Relaxed structures from a DFT study of interstitial N at the coherent interface of C54 TiSi2(001) with O-terminated α-quartz SiO2(0001)

They can include metastable forms and reference structures, such as a clean host or a free molecule. Learned potentials proposed many of the starting structures, and made any amorphous part.

A periodic cell (NO36Si53Ti19), relaxed in r2SCAN with the first 18 atoms held:
109
Lattice="7.1153 4.1324 0 -7.1577 4.1324 0 -1.769 0.4366 24.2586" pbc="T T T"
Si -3.811 5.605 0.044
Si -1.422 1.471 0.061
Si 0.935 5.606 0.055
Si -5.928 4.084 0.247
Si -1.172 4.086 0.249
Si 3.59 4.079 0.243
Si -2.284 0.858 21.632
Si -4.676 4.954 21.62
Si 0.068 4.98 21.626
O -5.15 3.595 22.317
O -0.385 3.609 22.315
O -2.787 7.751 22.315
O -2.396 1.996 22.814
O -4.781 6.104 22.794
O -0.05 6.122 22.802
Ti -5.499 3.092 24.097
Ti -0.74 3.095 24.093
Ti -3.137 7.232 24.092
Ti -0.193 0.669 2.189
Si -2.586 2.069 2.244
Si 2.173 2.065 2.24
Ti -2.595 4.802 2.193
Ti 2.167 4.8 2.186
Si -0.229 6.198 2.243
Si -4.964 3.374 2.272
Si -0.206 3.377 2.276
Si 4.551 3.373 2.274
Si -0.202 2.056 4.374
Si -2.654 3.413 4.364
Si 2.113 3.409 4.352
Ti -5.005 4.803 4.375
Ti -0.251 4.805 4.385
Ti 4.512 4.803 4.379
Si -2.596 6.185 4.389
Si 2.167 6.182 4.369
Si -0.303 7.544 4.35
Si 0.917 1.343 6.479
Ti -1.445 2.726 6.513
Ti 3.31 2.738 6.521
Si 0.96 4.114 6.489
Si 5.72 4.129 6.513
Si -3.796 4.151 6.503
Si -1.483 5.466 6.515
Si 3.273 5.469 6.491
Ti 0.916 6.868 6.481
Si -1.515 1.322 8.645
Ti -3.843 2.728 8.604
Ti 0.88 2.723 8.623
Si -6.295 4.146 8.59
Si -3.923 5.487 8.644
Si 0.884 5.467 8.577
Si -1.486 4.105 8.654
Si 3.262 4.141 8.665
Ti -1.533 6.861 8.655
Si -5.251 3.308 10.549
Si -0.231 6.013 10.632
Si -0.316 3.402 10.734
Si -2.778 1.981 10.831
Si 2.033 1.951 10.793
Si 4.408 3.505 10.764
Ti -2.728 4.766 10.756
Ti 2.028 4.732 10.894
Ti -0.264 0.619 10.959
N -3.014 3.131 12.208
Si 3.203 2.854 12.673
Si -1.414 3.425 12.771
Ti -4.844 4.233 12.753
O -7.065 4.581 12.894
O 2.359 4.374 12.994
O -1.581 4.983 13.261
O -5.295 2.73 13.854
O -0.71 2.678 14.021
O -2.973 7.032 14.034
Si -0.065 1.222 14.313
Si 2.33 5.434 14.309
Si -2.219 5.709 14.572
O -5.686 5.457 14.858
O 3.804 5.533 14.96
O -3.309 4.764 15.346
O 1.372 4.755 15.428
O -0.915 0.553 15.496
O -0.985 5.963 15.535
Si -4.735 4.977 16.106
Si 4.744 4.978 16.141
Si 0.075 5.047 16.332
O -5.237 3.604 16.768
O -0.51 3.618 16.774
O 4.223 3.606 16.783
O -4.742 6.054 17.307
O -2.317 1.897 17.363
O 0.315 5.886 17.675
Si -1.402 3.056 17.999
Si 3.323 3.069 18.005
Si -6.029 3.092 18.091
O -7.062 4.193 18.646
O -2.355 4.203 18.605
O 2.396 4.226 18.633
O -0.44 2.535 19.183
O -2.882 6.65 19.181
O -5.013 2.659 19.265
Si -7.048 5.301 19.833
Si -2.305 5.284 19.812
Si 2.487 5.326 19.826
O -3.114 1.317 20.338
O -5.537 5.484 20.354
O -0.807 5.476 20.358
O -3.167 4.809 21.085
O -7.918 4.858 21.111
O 1.582 4.881 21.079

A periodic cell (NO36Si53Ti19), relaxed in r2SCAN with the first 18 atoms held:
109
Lattice="7.1153 4.1324 0 -7.1577 4.1324 0 -1.769 0.4366 24.2586" pbc="T T T"
Si -3.811 5.605 0.044
Si -1.422 1.471 0.061
Si 0.935 5.606 0.055
Si -5.928 4.084 0.247
Si -1.172 4.086 0.249
Si 3.59 4.079 0.243
Si -2.284 0.858 21.632
Si -4.676 4.954 21.62
Si 0.068 4.98 21.626
O -5.15 3.595 22.317
O -0.385 3.609 22.315
O -2.787 7.751 22.315
O -2.396 1.996 22.814
O -4.781 6.104 22.794
O -0.05 6.122 22.802
Ti -5.499 3.092 24.097
Ti -0.74 3.095 24.093
Ti -3.137 7.232 24.092
Ti -0.184 0.641 2.19
Si -2.578 2.035 2.248
Si 2.187 2.039 2.239
Ti -2.587 4.777 2.192
Ti 2.172 4.776 2.189
Si -0.217 6.175 2.244
Si -4.957 3.346 2.27
Si -0.198 3.346 2.268
Si 4.559 3.353 2.272
Si -0.132 2.012 4.367
Si -2.594 3.376 4.359
Si 2.166 3.372 4.353
Ti -4.94 4.763 4.377
Ti -0.194 4.767 4.375
Ti 4.574 4.764 4.392
Si -2.546 6.149 4.381
Si 2.219 6.143 4.38
Si -0.239 7.504 4.363
Si 0.963 1.25 6.477
Ti -1.376 2.655 6.483
Ti 3.372 2.68 6.514
Si -3.728 4.064 6.504
Si 1.024 4.089 6.472
Si 5.799 4.059 6.526
Si -1.423 5.422 6.496
Si 3.333 5.419 6.517
Ti 0.979 6.8 6.514
Ti 1.056 2.676 8.546
Si -1.356 4.059 8.557
Si -3.797 5.409 8.616
Si -1.364 1.241 8.652
Ti -3.69 2.651 8.663
Si -6.117 4.051 8.662
Si 3.436 4.088 8.681
Si 0.99 5.386 8.654
Ti -1.399 6.784 8.68
Si -0.226 3.087 10.511
Si 2.163 1.982 10.746
Si -4.958 3.317 10.688
Ti -2.602 4.744 10.719
Si 4.562 3.422 10.823
Ti 2.183 4.705 10.848
Si -0.097 6.063 10.764
Si -2.473 1.962 10.949
Ti -7.242 4.699 10.941
N -0.551 4.461 11.63
Si 3.205 2.932 12.701
Si -1.53 3.376 12.68
Ti -4.93 4.525 12.772
O 2.438 4.456 13.007
O -6.938 4.708 12.958
O -2.632 4.486 13.317
O -5.018 2.869 13.782
O -0.694 2.785 13.946
O -2.934 6.991 14.042
Si 2.45 5.545 14.289
Si -0.027 1.354 14.357
Si -2.414 5.569 14.579
O 3.925 5.568 14.942
O -5.671 5.615 14.972
O -0.886 5.625 15.007
O -0.859 0.606 15.51
O 1.511 4.896 15.45
O -3.294 4.941 15.764
Si 0.084 5.044 16.171
Si 4.793 4.994 16.165
Si -4.814 5.098 16.273
O -0.44 3.632 16.745
O 4.234 3.625 16.799
O -5.324 3.686 16.811
O -2.267 1.928 17.373
O 0.067 6.039 17.439
O -4.871 6.166 17.468
Si -1.354 3.107 17.984
Si 3.321 3.135 18.047
Si 0.932 7.244 18.056
O -7.169 4.233 18.647
O -2.32 4.249 18.58
O 2.41 4.32 18.625
O -5.193 2.637 19.238
O -0.409 2.595 19.188
O -2.879 6.695 19.207
Si -7.059 5.338 19.831
Si -2.299 5.311 19.806
Si 2.462 5.378 19.847
O -3.141 1.386 20.365
O -5.544 5.47 20.35
O -0.796 5.49 20.351
O -3.172 4.811 21.062
O -7.927 4.884 21.105
O 1.585 4.875 21.096

A periodic cell (NO36Si53Ti19), relaxed in r2SCAN with the first 18 atoms held:
109
Lattice="7.1153 4.1324 0 -7.1577 4.1324 0 -1.769 0.4366 24.2586" pbc="T T T"
Si -3.811 5.605 0.044
Si -1.422 1.471 0.061
Si 0.935 5.606 0.055
Si -5.928 4.084 0.247
Si -1.172 4.086 0.249
Si 3.59 4.079 0.243
Si -2.284 0.858 21.632
Si -4.676 4.954 21.62
Si 0.068 4.98 21.626
O -5.15 3.595 22.317
O -0.385 3.609 22.315
O -2.787 7.751 22.315
O -2.396 1.996 22.814
O -4.781 6.104 22.794
O -0.05 6.122 22.802
Ti -5.499 3.092 24.097
Ti -0.74 3.095 24.093
Ti -3.137 7.232 24.092
Ti -0.158 0.696 2.192
Si -2.553 2.095 2.239
Si 2.205 2.085 2.229
Ti -2.558 4.826 2.188
Ti 2.2 4.828 2.182
Si -0.193 6.226 2.237
Si -4.926 3.402 2.268
Si -0.171 3.396 2.269
Si 4.588 3.398 2.265
Si 2.194 3.437 4.337
Si -0.109 2.077 4.379
Si -2.557 3.434 4.355
Ti -4.915 4.83 4.373
Ti -0.156 4.824 4.369
Ti 4.601 4.824 4.368
Si -2.502 6.201 4.359
Si 2.246 6.207 4.36
Si -0.208 7.571 4.354
Si 1.025 1.373 6.506
Ti -1.335 2.767 6.513
Ti 3.43 2.769 6.454
Si -3.682 4.166 6.481
Si 1.087 4.155 6.476
Si 5.836 4.189 6.493
Si -1.368 5.502 6.484
Si 3.384 5.511 6.478
Ti 1.034 6.902 6.485
Ti -3.652 2.765 8.598
Ti 1.052 2.776 8.643
Si -6.05 4.146 8.636
Si 3.435 4.152 8.561
Si -3.688 5.532 8.576
Si 1.05 5.508 8.59
Ti -1.298 6.9 8.58
Si -1.303 1.409 8.684
Si -1.302 4.177 8.656
Si 4.744 3.774 10.556
Si -4.898 6 10.63
Si -4.923 3.304 10.68
Si -0.012 6.133 10.689
Si -0.16 3.624 10.796
Ti 2.263 4.722 10.764
Ti -2.56 4.951 10.769
Ti -0.054 0.723 10.885
Si -2.651 2.03 10.893
N 3.584 2.842 11.465
Si -1.554 3.148 12.551
Ti -5.107 4.406 12.797
Si 2.871 2.816 13.041
O -7.024 4.73 12.966
O 2.315 4.415 13.104
O -2.532 4.501 13.094
O -5.146 2.824 13.854
O -0.886 2.711 13.999
O -3.002 6.903 14.087
Si -0.143 1.321 14.403
Si 2.344 5.507 14.369
Si -2.455 5.439 14.49
O -0.969 5.54 15.033
O 3.821 5.538 15.002
O -5.84 5.617 15.113
O -0.975 0.494 15.499
O 1.43 4.845 15.535
O -3.423 4.751 15.579
Si 4.709 4.924 16.192
Si -0.015 4.981 16.215
Si -4.871 4.987 16.264
O -5.392 3.572 16.792
O -0.52 3.557 16.763
O 4.152 3.55 16.803
O -2.316 1.837 17.419
O -4.811 5.997 17.509
O -0.04 5.98 17.48
Si -1.411 3.03 18.013
Si 3.297 3.04 18.074
Si 0.88 7.166 18.064
O -2.362 4.186 18.608
O -7.176 4.184 18.671
O 2.366 4.204 18.669
O -0.43 2.546 19.196
O -5.212 2.552 19.21
O -2.857 6.659 19.22
Si -7.059 5.3 19.841
Si -2.297 5.27 19.816
Si 2.456 5.312 19.847
O -3.142 1.352 20.349
O -5.54 5.452 20.342
O -0.787 5.456 20.336
O -3.164 4.8 21.086
O -7.921 4.87 21.125
O 1.593 4.863 21.125

A periodic cell (NO36Si53Ti19), relaxed in r2SCAN with the first 18 atoms held:
109
Lattice="7.1153 4.1324 0 -7.1577 4.1324 0 -1.769 0.4366 24.2586" pbc="T T T"
Si -3.811 5.605 0.044
Si -1.422 1.471 0.061
Si 0.935 5.606 0.055
Si -5.928 4.084 0.247
Si -1.172 4.086 0.249
Si 3.59 4.079 0.243
Si -2.284 0.858 21.632
Si -4.676 4.954 21.62
Si 0.068 4.98 21.626
O -5.15 3.595 22.317
O -0.385 3.609 22.315
O -2.787 7.751 22.315
O -2.396 1.996 22.814
O -4.781 6.104 22.794
O -0.05 6.122 22.802
Ti -5.499 3.092 24.097
Ti -0.74 3.095 24.093
Ti -3.137 7.232 24.092
Ti -0.164 0.692 2.196
Si -2.557 2.091 2.244
Si 2.202 2.085 2.243
Ti -2.565 4.822 2.199
Ti 2.195 4.819 2.192
Si -0.202 6.218 2.242
Si -4.936 3.397 2.273
Si -0.179 3.397 2.277
Si 4.577 3.39 2.274
Si -0.13 2.079 4.385
Si -2.58 3.432 4.375
Si 2.18 3.428 4.367
Ti -4.934 4.821 4.383
Ti -0.172 4.825 4.386
Ti 4.586 4.822 4.376
Si -2.525 6.201 4.391
Si 2.24 6.201 4.367
Si -0.229 7.567 4.357
Si 1.001 1.38 6.506
Ti -1.35 2.755 6.528
Ti 3.4 2.759 6.53
Si 1.059 4.15 6.511
Si -3.697 4.183 6.51
Si 5.815 4.162 6.5
Si -1.395 5.489 6.515
Si 3.355 5.489 6.492
Ti 1.011 6.891 6.471
Ti -3.641 2.744 8.599
Si -6.133 4.153 8.576
Si 1.027 5.526 8.597
Ti -1.371 6.902 8.624
Si -1.328 1.363 8.677
Ti 1.039 2.764 8.665
Si -1.314 4.157 8.674
Si 3.431 4.174 8.658
Si -3.762 5.543 8.693
Si -4.826 3.552 10.501
Si 4.632 3.537 10.74
Si -0.172 6.056 10.664
Si -2.516 1.936 10.847
Si -0.096 3.574 10.803
Ti -7.237 4.714 10.841
Ti -2.561 4.845 10.803
Ti 2.192 4.916 10.832
Si 2.087 1.999 10.911
N 1.113 6.86 11.562
Si -1.45 3.058 12.546
Si 3.298 3.077 12.518
Ti -5.271 4.149 12.815
O 2.496 4.491 13.04
O -7.168 4.571 13.001
O -2.374 4.421 13.057
O -3.105 6.752 13.916
O -0.779 2.669 14.013
O -4.897 2.817 14.047
Si -0.073 1.267 14.394
Si -2.372 5.396 14.397
Si 2.51 5.427 14.404
O -5.628 5.455 14.802
O -0.887 5.605 14.949
O 3.992 5.368 15.011
O 1.498 4.788 15.494
O -3.259 4.741 15.575
O -0.761 0.561 15.66
Si -4.751 4.983 16.14
Si 0.042 5.013 16.15
Si 4.866 4.901 16.269
O -0.508 3.616 16.732
O -5.299 3.629 16.78
O -2.821 7.647 16.86
O -4.81 6.1 17.298
O -2.278 1.87 17.439
O 0.036 6.032 17.397
Si 3.318 3.042 18.024
Si -1.366 3.075 18
Si 0.938 7.209 18.023
O -7.142 4.206 18.64
O -2.338 4.202 18.607
O 2.402 4.233 18.596
O -5.188 2.564 19.185
O -0.375 2.577 19.17
O -2.947 6.618 19.237
Si -7.046 5.315 19.822
Si -2.309 5.266 19.831
Si 2.461 5.31 19.812
O -3.148 1.342 20.348
O -5.527 5.451 20.332
O -0.804 5.48 20.349
O -3.163 4.774 21.099
O 1.576 4.848 21.071
O -7.926 4.886 21.094

A periodic cell (NO36Si53Ti19), relaxed in r2SCAN with the first 18 atoms held:
109
Lattice="7.1153 4.1324 0 -7.1577 4.1324 0 -1.769 0.4366 24.2586" pbc="T T T"
Si -3.811 5.605 0.044
Si -1.422 1.471 0.061
Si 0.935 5.606 0.055
Si -5.928 4.084 0.247
Si -1.172 4.086 0.249
Si 3.59 4.079 0.243
Si -2.284 0.858 21.632
Si -4.676 4.954 21.62
Si 0.068 4.98 21.626
O -5.15 3.595 22.317
O -0.385 3.609 22.315
O -2.787 7.751 22.315
O -2.396 1.996 22.814
O -4.781 6.104 22.794
O -0.05 6.122 22.802
Ti -5.499 3.092 24.097
Ti -0.74 3.095 24.093
Ti -3.137 7.232 24.092
Ti -0.175 0.664 2.197
Si 2.194 2.054 2.24
Ti -2.573 4.795 2.196
Ti 2.185 4.795 2.186
Si -0.203 6.188 2.245
Si -2.562 2.061 2.251
Si -4.944 3.374 2.271
Si -0.19 3.367 2.279
Si 4.566 3.366 2.273
Si 2.186 3.391 4.35
Si -0.123 2.04 4.395
Si -2.573 3.395 4.372
Ti -4.933 4.788 4.384
Ti -0.172 4.789 4.392
Ti 4.592 4.783 4.387
Si -2.512 6.165 4.385
Si 2.231 6.172 4.367
Si -0.233 7.529 4.364
Si 0.992 1.294 6.526
Ti -1.36 2.697 6.539
Ti 3.403 2.706 6.494
Si -3.703 4.119 6.499
Si 1.053 4.067 6.49
Si 5.825 4.108 6.532
Si -1.395 5.449 6.53
Si 3.358 5.462 6.479
Ti 1.007 6.843 6.489
Ti -3.666 2.698 8.625
Si 3.433 4.12 8.589
Si 1.064 5.42 8.552
Si -3.733 5.458 8.606
Si -1.365 1.298 8.724
Ti 1.034 2.693 8.666
Si -6.064 4.066 8.669
Si -1.305 4.094 8.687
Ti -1.345 6.836 8.674
Si -4.934 3.232 10.707
Si 4.354 3.484 10.695
Ti -2.543 4.85 10.741
Si 0.083 5.918 10.674
Si -4.908 6.019 10.719
Si -0.13 3.49 10.817
Ti 2.228 4.714 10.819
Si -2.627 1.899 10.883
Ti -7.28 4.668 10.887
N -1.297 6.864 11.066
Si -1.579 3.08 12.54
Si 2.869 2.923 12.79
Ti -5.022 4.479 12.76
O -6.974 4.693 12.955
O -2.53 4.461 13.055
O 2.284 4.474 13.087
O -5.051 2.893 13.845
O -2.934 6.938 13.764
O -0.898 2.669 13.982
Si -0.119 1.296 14.373
Si -2.433 5.51 14.358
Si 2.377 5.562 14.355
O -0.955 5.607 14.938
O 3.859 5.517 14.973
O -5.814 5.66 15.052
O -0.933 0.478 15.492
O -3.398 4.912 15.501
O 1.435 4.921 15.509
Si 4.75 4.934 16.175
Si -4.842 5.053 16.215
Si -0.026 5.058 16.155
O -0.532 3.641 16.725
O -5.323 3.627 16.761
O 4.177 3.563 16.777
O -2.274 1.864 17.384
O -0.042 6.071 17.407
O -4.812 6.046 17.474
Si -1.388 3.073 17.982
Si 0.913 7.219 18.016
Si 3.313 3.067 18.053
O -7.143 4.234 18.629
O -2.359 4.205 18.592
O 2.389 4.237 18.643
O -5.211 2.57 19.178
O -0.404 2.583 19.163
O -2.856 6.672 19.206
Si -7.052 5.332 19.819
Si -2.299 5.282 19.807
Si 2.455 5.335 19.832
O -5.54 5.468 20.347
O -0.793 5.461 20.338
O -3.15 1.368 20.356
O -3.169 4.804 21.073
O -7.931 4.884 21.088
O 1.586 4.873 21.101

A slab (NO36Si53Ti19), relaxed in r2SCAN with the first 18 atoms held:
109
Lattice="7.1153 4.1324 0 -7.1577 4.1324 0 0 0 37.04" pbc="T T F"
Si -4.676 4.954 15.169
Si 0.068 4.98 15.175
Si 4.831 4.99 15.181
O -5.15 3.595 15.866
O -0.385 3.609 15.864
O 4.371 3.619 15.863
O 2.377 1.972 16.343
O -2.396 1.996 16.363
O -0.05 6.122 16.351
Ti -0.74 3.095 17.642
Ti 4.021 3.1 17.641
Ti 1.616 7.224 17.646
Si -3.191 1.908 17.869
Si 1.578 1.91 17.852
Si -0.834 6.043 17.862
Si -0.539 0.388 18.054
Si -2.941 4.523 18.057
Si 1.821 4.516 18.051
O -0.458 1.627 6.485
O -2.864 5.768 6.491
O 1.908 5.769 6.486
O -0.681 2.888 7.468
O 4.079 2.896 7.476
O 1.687 7.029 7.472
Si -0.055 1.504 8.045
Si -2.457 5.641 8.05
Si 2.308 5.642 8.047
O 1.453 1.466 8.558
O -0.947 5.593 8.556
O 3.814 5.596 8.562
O -0.905 0.632 9.106
O -3.309 4.774 9.112
O 1.453 4.772 9.104
Si -4.786 4.985 9.725
Si -0.024 4.981 9.72
Si 4.736 4.978 9.725
O -5.323 3.573 10.292
O -0.554 3.565 10.284
O 4.198 3.567 10.294
O -2.348 1.848 10.997
O 2.395 1.857 10.996
O 0 5.983 10.992
Si -1.418 3.038 11.55
Si 3.329 3.042 11.558
Si 0.926 7.173 11.555
O 0.027 0.053 12.186
O -2.357 4.189 12.173
O 2.397 4.194 12.188
O -0.422 2.546 12.726
O 4.318 2.539 12.733
O 1.922 6.679 12.728
Si 0.103 1.162 13.361
Si -2.298 5.289 13.355
Si 2.457 5.301 13.365
O 1.61 1.32 13.903
O -0.797 5.472 13.904
O 3.959 5.484 13.915
O -3.164 4.827 14.638
O 1.584 4.858 14.649
O -0.771 0.734 14.65
Ti -4.343 5.244 20.007
Ti 0.413 5.243 20.002
Ti 5.174 5.244 20.008
Si -4.337 2.51 20.06
Si 0.425 2.505 20.057
Si -1.965 3.816 20.087
Si 2.797 3.819 20.087
Si -1.977 6.642 20.063
Si 0.396 7.951 20.089
Ti 0.433 1.112 22.206
Si -1.908 2.49 22.201
Si 2.841 2.486 22.194
Si 0.38 3.849 22.18
Si -4.375 3.852 22.179
Si 5.147 3.854 22.18
Ti -1.961 5.235 22.206
Ti 2.789 5.242 22.204
Si 0.44 6.62 22.198
Si -0.799 1.785 24.343
Ti -3.149 3.171 24.317
Ti 1.61 3.171 24.321
Si -5.497 4.579 24.328
Si -0.73 4.554 24.349
Si 4.017 4.575 24.316
Si -3.19 5.904 24.318
Si 1.552 5.905 24.333
Ti -0.793 7.3 24.325
Ti 3.998 3.172 26.424
Si 3.975 5.937 26.445
Si -0.706 0.422 26.471
Si 1.593 1.789 26.476
Ti -0.753 3.153 26.534
Si 1.588 4.547 26.48
Si -3.13 4.558 26.459
Si -0.807 5.921 26.496
Ti 1.591 7.317 26.453
Si 2.854 3.969 28.474
Si 2.789 6.527 28.507
Ti -1.991 1.162 28.607
Si -1.944 4.157 28.597
Ti -4.323 5.238 28.627
Si -1.929 6.67 28.576
Si 0.252 7.906 28.602
Si 0.402 2.031 28.737
Ti 0.471 5.222 28.785
Si -3.262 3.281 30.343
Si 1.77 3.181 30.395
Ti -0.75 3.261 30.639
N 0.569 4.55 30.629

A slab (NO36Si53Ti19), relaxed in r2SCAN with the first 18 atoms held:
109
Lattice="7.1153 4.1324 0 -7.1577 4.1324 0 0 0 37.04" pbc="T T F"
Si -4.676 4.954 15.169
Si 0.068 4.98 15.175
Si 4.831 4.99 15.181
O -5.15 3.595 15.866
O -0.385 3.609 15.864
O 4.371 3.619 15.863
O 2.377 1.972 16.343
O -2.396 1.996 16.363
O -0.05 6.122 16.351
Ti -0.74 3.095 17.642
Ti 4.021 3.1 17.641
Ti 1.616 7.224 17.646
Si -3.191 1.908 17.869
Si 1.578 1.91 17.852
Si -0.834 6.043 17.862
Si -0.539 0.388 18.054
Si -2.941 4.523 18.057
Si 1.821 4.516 18.051
O -0.459 1.626 6.484
O -2.864 5.766 6.489
O 1.909 5.768 6.485
O -0.681 2.888 7.467
O 4.08 2.895 7.474
O 1.687 7.028 7.47
Si -0.055 1.503 8.044
Si -2.456 5.64 8.048
Si 2.308 5.641 8.045
O 1.453 1.464 8.555
O -0.947 5.593 8.554
O 3.814 5.597 8.561
O -0.905 0.632 9.105
O -3.308 4.773 9.111
O 1.453 4.772 9.103
Si -4.786 4.984 9.724
Si -0.023 4.98 9.719
Si 4.736 4.978 9.724
O -5.322 3.572 10.291
O -0.553 3.564 10.283
O 4.198 3.567 10.292
O -2.348 1.848 10.996
O 2.395 1.857 10.994
O 0.001 5.983 10.991
Si -1.417 3.038 11.55
Si 3.329 3.041 11.556
Si 0.927 7.173 11.553
O 0.027 0.053 12.185
O -2.356 4.189 12.172
O 2.397 4.194 12.187
O -0.422 2.545 12.725
O 4.318 2.538 12.732
O 1.922 6.679 12.727
Si 0.103 1.162 13.36
Si -2.298 5.289 13.354
Si 2.457 5.301 13.364
O 1.61 1.32 13.903
O -0.797 5.472 13.904
O 3.959 5.484 13.914
O -0.771 0.734 14.649
O -3.164 4.827 14.638
O 1.583 4.858 14.648
Ti -4.344 5.245 20.006
Ti 0.415 5.242 20.003
Ti 5.173 5.243 20.007
Si -4.336 2.509 20.062
Si 0.426 2.503 20.053
Si -1.961 3.817 20.087
Si 2.795 3.818 20.088
Si -1.977 6.642 20.061
Si 0.396 7.952 20.086
Ti 0.44 1.108 22.205
Si -1.909 2.486 22.197
Si 2.848 2.488 22.202
Si 0.392 3.848 22.172
Si -4.372 3.851 22.179
Si 5.144 3.852 22.177
Ti -1.966 5.239 22.204
Ti 2.793 5.241 22.206
Si 0.444 6.621 22.196
Si -0.801 1.763 24.332
Ti -3.15 3.177 24.319
Ti 1.608 3.167 24.32
Si -5.492 4.567 24.337
Si -0.736 4.558 24.309
Si 4.023 4.57 24.334
Si -3.192 5.906 24.336
Si 1.566 5.919 24.332
Ti -0.788 7.306 24.321
Si 1.638 4.557 26.44
Si -0.787 5.897 26.423
Si -0.694 0.409 26.471
Si 1.614 1.784 26.471
Ti -0.79 3.179 26.461
Ti 4.011 3.164 26.472
Si -3.14 4.553 26.492
Si 3.942 5.933 26.47
Ti 1.609 7.298 26.501
Si 0.411 2.45 28.491
Si 2.777 3.955 28.546
Si -1.78 6.559 28.527
Ti -1.938 1.133 28.646
Si -1.971 4.08 28.598
Ti 0.447 5.186 28.596
Si 2.79 6.486 28.636
Ti -4.363 5.303 28.66
Si 0.398 7.926 28.69
Si 1.582 3.202 30.385
Si -2.883 2.947 30.451
Ti 0.069 1.176 30.612
N -1.725 1.599 30.564
